First-principles data

GGA-PBE predicts that L12 NiPt3 has a formation enthalpy of -0.07 eV/atom.
r2SCAN meta-GGA gives TmPt2 in Fd-3m a formation enthalpy of -1.20 eV/atom.
r2SCAN meta-GGA gives Cl6Cu3Rh in No. 148 a formation enthalpy of -0.68 eV/atom.
r2SCAN meta-GGA gives GdIrSb in No. 62 a formation enthalpy of -0.97 eV/atom.